At the LDA (VWN) level, monoclinic TaPt2S3TeSe2 (space group Cm, monoclinic) shows a calculated VBM–CBM gap of 0.00 eV.